{"formula": "gaseous PtF(acac)", "case": "name: (acetylacetonato)fluoroplatinum", "xc": "ωB97X-D3(BJ)", "interatomic distance d(Pt-F) [Å]": 1.923, "shortest center-to-ligand Pt-O distance [Å]": 1.936, "center-to-ligand d_max(Pt–O) [Å]": 1.986, "minimum F-Pt-O angle [deg]": 94, "largest ∠F–Pt–O [deg]": 171, "angle between two Pt–O bonds [deg]": 95}